Simulation summary

With r²SCAN, we obtain for an oxygen vacancy near the a-SiO2/β-Ga2O3(-201) interface (2.9 Å into the β-Ga2O3 from interface 1, total charge +2, reaction: H in the O vacancy + H on a nearby anion → the vacancy + H2) (remark: one path at one site in one model; not checked against measurements) a forward barrier of 0.54 eV, a reverse barrier of 0.34 eV and a reaction energy (final less initial state) of 0.21 eV.
With HSE06, we obtain for Sc_Si–C_i in 4H-SiC (space group P63mc) (4H polytype, charge -2, spin 1/2, on the quasi-cubic site of Si, about Cs symmetry, nucleus: C with 4 Si at 1.87 to 1.90 Å, 3.04 Å from the atom with the most spin, mean of 2 alike) an isotropic ¹³C hyperfine coupling a of 19.7 MHz, an axial ¹³C hyperfine coupling b (A∥ = a + 2b) of 1.11 MHz, a net spin on the atom (in its Voronoi cell) of 0.012 electrons, a net s spin on the atom (in its PAW sphere) of 0.003 electrons and a net p spin on the atom (in its PAW sphere) of 0.005 electrons.
With DD-PBE0 on HSE06 geometries, we obtain for La on Zr's site next to a vacancy of O in ZrSiO4 (space group I41/amd) (charge -2, spin 1/2, about Cs symmetry) a net spin on all the La atoms of 0.10 electrons, a net spin on all the O atoms of 0.22 electrons, a net spin on all the Si atoms of 0.12 electrons and a net spin on all the Zr atoms of 0.56 electrons.
With HISS, we obtain for an O vacancy near the interface of Al2SiO5 on GaN(0001) (3.0 Å into the amorphous Al2SiO5 from interface 1, the Ga face, (0001), of GaN against Al2SiO5, at a site bonded to 1 Al + 1 Si, Fermi level at the VBM of GaN, against O2 molecules) (remark: one site in one model; not checked against measurements) a formation energy (charge +1) of 4.16 eV and a formation energy (charge 0) of 6.02 eV.
Calculations on penetration of atomic fluorine into the silicon-terminated (111) surface of NiSi2 (θ_F = 5.9 nm⁻² (3 atoms/cell), least-bound adatom, IS: lowest on-surface minimum, FS: lowest subsurface minimum at depth ≤ 2.58 Å, rest of the adlayer still adsorbed) with rev-vdW-DF2 (remark: not checked against measurements; a whole plane shifted sideways, so it may depend on the slab's size; the saddle leads to a state with another adatom moved) yield an overall barrier (without zero-point energy) of 3.86 eV, a zero-point correction to the barrier of 0 eV and a rate prefactor (300 °C) of 6e+11 s⁻¹.
Calculations on CH2CH2OH on Cp-precovered Rh(111) (1.9 Cp/nm²) (slab area 1.57 × 10⁻¹⁴ cm² per cell) with optB88-vdW//rev-vdW-DF2 (remark: the same calculation in rev-vdW-DF2 missed its lab check on clean surfaces; the clean surface's cell may differ in width) yield a change in adsorption energy from the clean surface (positive if weaker) of 0.11 eV.
Calculations on the reaction Ni(CO)4* → Ni(CO)3* + CO* on Ni-terminated δ-Ni2Si(100) (axes b < a < c) precovered with 3.8 CO per nm² (slab area 1.05 × 10⁻¹⁴ cm² per cell) with harmonic transition-state theory on rev-vdW-DF2 (remark: this method missed its lab check on clean surfaces' barriers; the layer rearranges into a higher form than its reference, and a lower one may exist; it may split as it lands; only an estimate, as no saddle converged; may be too fast, as any rise to the separated fragments isn't counted) yield a log10 of the forward rate constant in s⁻¹ (200 °C) of 11.8, a log10 of the forward rate constant in s⁻¹ (300 °C) of 12.0 and a log10 of the forward rate constant in s⁻¹ (400 °C) of 12.0.
Calculations on an O atom (bonded to 4 In; 3.51 Å from the defect) at an O vacancy (charge +2; the missing O was bonded to 3 In and 1 Zn; nearest metals In at 2.0 Å, Zn at 2.2 Å, In at 2.2 Å, In at 2.9 Å and Zn at 3.1 Å) in amorphous In-Ga-Zn oxide (In:Ga:Zn = 10:1:1) with LAK on r2SCAN geometries (remark: such values missed their lab check; a learned potential made the glass; includes a lasting rearrangement of the glass) yield a quadrupole coupling C_Q of ¹⁷O of 2.31 MHz.